First-principles data

At the r2SCAN level, a Zn atom (bonded to 4 O; 2.59 Å from the defect) at interstitial H (charge -1; as a hydroxyl; nearest metals Zn at 2.4 Å, Zn at 2.4 Å, Zn at 2.6 Å, Zn at 2.8 Å and In at 2.9 Å) in In-Zn-O in the amorphous phase (In:Zn at. ratio 1:5) (remark: such values missed their lab check; a learned potential made the glass; it may ionize in a larger cell; metals trap two of the electrons, and in HSE06 such forms are almost never as stable as charge +1) shows a quadrupole coupling C_Q of ⁶⁷Zn of 24.6 MHz and a field-gradient asymmetry η of 0.53.
According to LAK on r2SCAN geometries, a Zn atom (bonded to 4 O; 3.01 Å from the defect) at an O vacancy holding one H (charge -1; as H on metal; the missing O was bonded to 1 Ga and 2 Zn; nearest metals Ga at 1.5 Å, Zn at 1.5 Å, Zn at 1.9 Å, Zn at 3.1 Å and Zn at 3.2 Å) in amorphous Ga-Zn oxide (Ga:Zn = 1:5) (remark: such values missed their lab check; a learned potential made the glass; it may ionize in a larger cell; metals trap two of the electrons, and in HSE06 such forms are almost never as stable as charge +1) has a quadrupole coupling C_Q of ⁶⁷Zn of 31.4 MHz.
At the LAK on r2SCAN geometries level, a Zn atom (bonded to 4 O; 2.82 Å from the defect) at interstitial H (charge -1; as a hydroxyl; nearest metals Ga at 2.3 Å, Zn at 2.5 Å, In at 2.6 Å, In at 2.8 Å and Zn at 2.8 Å) in amorphous In-Ga-Zn oxide (In:Ga:Zn = 3:1:2) (remark: such values missed their lab check; a learned potential made the glass; it may ionize in a larger cell; metals trap two of the electrons, and in HSE06 such forms are almost never as stable as charge +1) shows a quadrupole coupling C_Q of ⁶⁷Zn of 12.2 MHz.
At the r2SCAN level, a Zn atom (bonded to 4 O; 2.42 Å from the defect) at an O vacancy holding two H (charge 0; as two H on metals; the missing O was bonded to 2 Ga and 1 Zn; nearest metals Ga at 1.8 Å, Ga at 2.4 Å, Zn at 2.6 Å, Ga at 3.0 Å and Ga at 3.6 Å) in amorphous multicomponent oxide with In, Ga and Zn cations in a mole ratio of 1:4:1 (remark: such values missed their lab check; a learned potential made the glass; includes a lasting rearrangement of the glass) shows a quadrupole coupling C_Q of ⁶⁷Zn of 28.7 MHz and a field-gradient asymmetry η of 0.82.
At the r2SCAN level, a Zn atom (bonded to 4 O at 1.89 to 2.06 Å) in amorphous multicomponent oxide with In, Ga and Zn cations in a mole ratio of 3:2:1 (defect-free, quenched sample 6) (remark: such values missed their lab check; a learned potential made the glass) shows a quadrupole coupling C_Q of ⁶⁷Zn of -21.5 MHz and a field-gradient asymmetry η of 0.72.
According to HSE06 on r2SCAN geometries, a Zn atom (bonded to 4 O; 3.11 Å from the defect) at an O vacancy holding one H (charge +1; as H on metal; the missing O was bonded to 4 In; nearest metals In at 2.1 Å, In at 2.3 Å, In at 2.3 Å, In at 2.5 Å and In at 3.1 Å) in amorphous multicomponent oxide with In, Ga and Zn cations in a mole ratio of 3:1:1 (remark: such values missed their lab check; a learned potential made the glass) has a quadrupole coupling C_Q of ⁶⁷Zn of 15.1 MHz.
According to HSE06 on r2SCAN geometries, a Zn atom (bonded to 4 O; 2.91 Å from the defect) (the lower in coupling of 2 such) at an O vacancy with one H 3.6 Å away (charge -1; as H on metal; the missing O was bonded to 2 In and 1 Zn; the metals nearest to the vacant site are Zn at 1.4 Å, Ga at 1.5 Å, In at 2.4 Å, Zn at 2.9 Å and Zn at 3.5 Å) in non-crystalline InGaZnO$_4$ formed by cooling at 3 kelvin per picosecond (remark: such values missed their lab check; a learned potential made the glass; metals trap two of the electrons, and in HSE06 such forms are almost never as stable as charge +1) has a quadrupole coupling C_Q of ⁶⁷Zn of 28.0 MHz.
According to LAK on r2SCAN geometries, a Zn atom (bonded to 4 O; 3.93 Å from the defect) at an O vacancy with two H 4.1 and 4.2 Å away (charge 0; as two H on metals; the missing O was bonded to 4 In; the metals nearest to the vacant site are In at 2.3 Å, In at 2.6 Å, In at 2.6 Å, In at 2.8 Å and Zn at 3.0 Å) in In-Zn-O in the amorphous phase (In:Zn at. ratio 1:2) (remark: such values missed their lab check; a learned potential made the glass) has a quadrupole coupling C_Q of ⁶⁷Zn of 22.7 MHz.
At the r2SCAN level, a Zn atom (neighbours O at 1.90, 1.92 and 2.15 Å; H at 1.70 Å; nearest metal In at 2.88 Å; 1.7 Å from the defect) at an O vacancy holding one H (charge -1; as H on metal; the missing O was bonded to 3 In and 1 Zn; nearest metals Zn at 1.7 Å, In at 1.9 Å, In at 2.0 Å, In at 2.4 Å and Ga at 3.7 Å) in amorphous multicomponent oxide with In, Ga and Zn cations in a mole ratio of 2:1:1 (remark: such values missed their lab check; a learned potential made the glass; it may ionize in a larger cell; metals trap two of the electrons, and in HSE06 such forms are almost never as stable as charge +1) shows a quadrupole coupling C_Q of ⁶⁷Zn of 30.7 MHz and a field-gradient asymmetry η of 0.68.
At the HSE06 on r2SCAN geometries level, a Zn atom (bonded to 4 O; 2.78 Å from the defect) at interstitial H (charge -1; as a hydroxyl; nearest metals Zn at 2.2 Å, In at 2.4 Å, In at 2.6 Å, Zn at 2.7 Å and Zn at 2.8 Å) in amorphous multicomponent oxide with In, Ga and Zn cations in a mole ratio of 2:1:3 (remark: such values missed their lab check; a learned potential made the glass; it may ionize in a larger cell; metals trap two of the electrons, and in HSE06 such forms are almost never as stable as charge +1) shows a quadrupole coupling C_Q of ⁶⁷Zn of 26.9 MHz.
At the r2SCAN level, a Zn atom (bonded to 5 O at 2.00 to 2.13 Å) in amorphous In-Ga-Zn oxide (In:Ga:Zn = 4:1:1) (defect-free, quenched sample 7) (remark: such values missed their lab check; a learned potential made the glass) shows a quadrupole coupling C_Q of ⁶⁷Zn of -11.0 MHz and a field-gradient asymmetry η of 0.85.
According to HSE06 on r2SCAN geometries, a Zn atom (bonded to 5 O; to 4 O without the defect; 3.10 Å from the defect) at interstitial H (charge -1; as a hydroxyl; nearest metals Ga at 2.2 Å, Ga at 2.2 Å, Zn at 2.4 Å, Ga at 2.9 Å and Ga at 3.1 Å) in amorphous Ga-Zn oxide (Ga:Zn = 2:1) (remark: such values missed their lab check; a learned potential made the glass; metals trap two of the electrons) has a quadrupole coupling C_Q of ⁶⁷Zn of 21.8 MHz.
According to r2SCAN, a Zn atom (bonded to 4 O; 3.82 Å from the defect) at an O vacancy holding two H (charge 0; as two H on metals; the missing O was bonded to 1 In, 1 Ga and 1 Zn; nearest metals Ga at 1.7 Å, Zn at 2.1 Å, In at 2.2 Å, Zn at 3.4 Å and Ga at 3.5 Å) in amorphous multicomponent oxide with In, Ga and Zn cations in a mole ratio of 2:1:2 (remark: such values missed their lab check; a learned potential made the glass; the sign means little, as η is near 1) has a quadrupole coupling C_Q of ⁶⁷Zn of -21.7 MHz and a field-gradient asymmetry η of 0.91.
At the HSE06 on r2SCAN geometries level, a Zn atom (bonded to 4 O; 1.85 Å from the defect) at an O vacancy (charge 0; the missing O was bonded to 1 Ga and 3 Zn; nearest metals Ga at 1.4 Å, Zn at 1.7 Å, Zn at 1.8 Å, Zn at 2.5 Å and Zn at 3.5 Å) in amorphous In-Ga-Zn oxide (In:Ga:Zn = 1:3:6) (remark: such values missed their lab check; a learned potential made the glass) shows a quadrupole coupling C_Q of ⁶⁷Zn of 23.3 MHz.
According to LAK on r2SCAN geometries, a Zn atom (bonded to 5 O; to 4 O without the defect; 2.67 Å from the defect) at interstitial H (charge +1; as a hydroxyl; nearest metals Ga at 2.3 Å, Zn at 2.4 Å, Zn at 2.4 Å, Ga at 2.7 Å and Zn at 2.7 Å) in amorphous In-Ga-Zn oxide (In:Ga:Zn = 1:3:2) (remark: such values missed their lab check; a learned potential made the glass) has a quadrupole coupling C_Q of ⁶⁷Zn of 12.7 MHz.
According to HSE06 on r2SCAN geometries, a Zn atom (with a share of the trapped electrons; neighbours O at 1.97, 2.11 and 2.15 Å; nearest metal Ga at 2.58 Å; 1.71 Å from the defect) at an O vacancy holding one H (charge -1; as H on metal; the missing O was bonded to 1 In, 1 Ga and 1 Zn; nearest metals Ga at 1.6 Å, Zn at 1.7 Å, In at 2.5 Å, Zn at 3.2 Å and Ga at 3.2 Å) in amorphous multicomponent oxide with In, Ga and Zn cations in a mole ratio of 1:2:1 (remark: such values missed their lab check; a learned potential made the glass; metals trap two of the electrons, and in HSE06 such forms are almost never as stable as charge +1) has a quadrupole coupling C_Q of ⁶⁷Zn of 18.0 MHz and a field-gradient asymmetry η of 0.47.
At the HSE06 on r2SCAN geometries level, a Zn atom (bonded to 4 O; 2.44 Å from the defect) at interstitial H (charge +1; as a hydroxyl; nearest metals Zn at 2.4 Å, Zn at 2.4 Å, In at 2.6 Å, Ga at 2.7 Å and In at 2.9 Å) in amorphous In-Ga-Zn oxide (In:Ga:Zn = 5:1:6) (remark: such values missed their lab check; a learned potential made the glass) shows a quadrupole coupling C_Q of ⁶⁷Zn of 19.6 MHz.
According to LAK on r2SCAN geometries, a Zn atom (bonded to 4 O; 3.99 Å from the defect) at an O vacancy (charge +2; the missing O was bonded to 2 Ga and 1 Zn; nearest metals Ga at 1.9 Å, Zn at 2.0 Å, Ga at 2.7 Å, Ga at 3.3 Å and Zn at 3.4 Å) in amorphous Ga-Zn oxide (Ga:Zn = 1:1) (remark: such values missed their lab check; a learned potential made the glass) has a quadrupole coupling C_Q of ⁶⁷Zn of -26.4 MHz.
According to LAK on r2SCAN geometries, a Zn atom (bonded to 4 O; 3.18 Å from the defect) at interstitial H (charge +1; as a hydroxyl; nearest metals Zn at 2.3 Å, In at 2.5 Å, In at 2.5 Å, In at 2.7 Å and In at 2.8 Å) in In-Zn-O in the amorphous phase (In:Zn at. ratio 1:3) (remark: such values missed their lab check; a learned potential made the glass) has a quadrupole coupling C_Q of ⁶⁷Zn of 20.2 MHz.
At the HSE06 on r2SCAN geometries level, a Zn atom (bonded to 4 O; 3.74 Å from the defect) at an O vacancy holding two H (charge 0; as two H on metals; the missing O was bonded to 3 In and 1 Zn; nearest metals Zn at 1.9 Å, In at 2.1 Å, In at 2.2 Å, In at 2.8 Å and In at 3.0 Å) in In-Zn-O in the amorphous phase (In:Zn at. ratio 1:1) (remark: such values missed their lab check; a learned potential made the glass) shows a quadrupole coupling C_Q of ⁶⁷Zn of 28.1 MHz.
According to r2SCAN, a Zn atom (bonded to 4 O; 3.16 Å from the defect) at interstitial H (charge -1; as H on metal; nearest metals Ga at 1.6 Å, Ga at 2.4 Å, Zn at 3.0 Å, Zn at 3.2 Å and Zn at 3.3 Å) in Ga-Zn-O in the amorphous phase (Ga:Zn at. ratio 1:2) (remark: such values missed their lab check; a learned potential made the glass; usually not the lowest form at this charge; includes a lasting rearrangement of the glass) has a quadrupole coupling C_Q of ⁶⁷Zn of 15.3 MHz and a field-gradient asymmetry η of 0.30.
At the HSE06 on r2SCAN geometries level, a Zn atom (bonded to 4 O; to 5 O without the defect; 2.51 Å from the defect) at an O vacancy (charge +2; the missing O was bonded to 2 In and 2 Zn; nearest metals In at 2.3 Å, In at 2.5 Å, Zn at 2.5 Å, Zn at 2.7 Å and Zn at 2.8 Å) in amorphous multicomponent oxide with In, Ga and Zn cations in a mole ratio of 5:1:3 (remark: such values missed their lab check; a learned potential made the glass; includes a lasting rearrangement of the glass) shows a quadrupole coupling C_Q of ⁶⁷Zn of 20.2 MHz.
At the r2SCAN level, a Zn atom (bonded to 4 O; 3.24 Å from the defect) at interstitial H (charge -1; as a hydroxyl; nearest metals In at 2.4 Å, In at 2.7 Å, In at 2.8 Å, In at 2.8 Å and Zn at 3.2 Å) in In-Zn-O in the amorphous phase (In:Zn at. ratio 5:1) (remark: such values missed their lab check; a learned potential made the glass; it may ionize in a larger cell; metals trap two of the electrons, and in HSE06 such forms are almost never as stable as charge +1; includes a lasting rearrangement of the glass) shows a quadrupole coupling C_Q of ⁶⁷Zn of -23.0 MHz and a field-gradient asymmetry η of 0.70.
At the HSE06 on r2SCAN geometries level, a Zn atom (bonded to 4 O; 3.44 Å from the defect) at an O vacancy (charge 0; the missing O was bonded to 2 Ga and 1 Zn; nearest metals Zn at 1.5 Å, Ga at 1.8 Å, Ga at 2.1 Å, Zn at 3.1 Å and Zn at 3.3 Å) in amorphous multicomponent oxide with In, Ga and Zn cations in a mole ratio of 1:1:2 (remark: such values missed their lab check; a learned potential made the glass; includes a lasting rearrangement of the glass) shows a quadrupole coupling C_Q of ⁶⁷Zn of -11.8 MHz.